With transition-state theory on HSE06-D3(BJ)//r²SCAN+rVV10, we obtain for bis(cyclopentadienyl)ruthenium adsorbed on a full inhibitor layer of acetic acid (bound by AcOH + OH* → C2H3O2* + H2O; 0.7 per nm²) on methylated amorphous SiO2 with 2.8 × 10¹⁴ Si-CH3/cm² and 1.4 × 10¹⁴ OH/cm² (SiOCH model) (surface cell area 1.45 nm²) (remark: not checked against measurements; one patch of a glass that a learned potential made; the slab may have a lower form; with estimated vibrations) an Arrhenius E_des for intact molecular desorption at 250 °C of 0.54 eV, a log10 of the molecular desorption rate constant in s⁻¹ at 150 °C of 9.8, a log10 of the molecular desorption rate constant in s⁻¹ at 250 °C of 11.1 and a log10 of the molecular desorption rate constant in s⁻¹ at 350 °C of 11.9.
With transition-state theory on rev-vdW-DF2//r²SCAN+rVV10, we obtain for HfI4 adsorbed on a full inhibitor layer of aniline (bound by aniline → C6H6N* + ½ H2; 1.9 per nm²), less one molecule per cell, on bare Ru(0001) surface (surface cell area 1.57 nm²) (remark: not checked against measurements; with estimated vibrations) an Arrhenius E_des for intact molecular desorption at 250 °C of 4.56 eV, a log10 of the molecular desorption rate constant in s⁻¹ at 150 °C of -35.8, a log10 of the molecular desorption rate constant in s⁻¹ at 250 °C of -25.4 and a log10 of the molecular desorption rate constant in s⁻¹ at 350 °C of -18.3.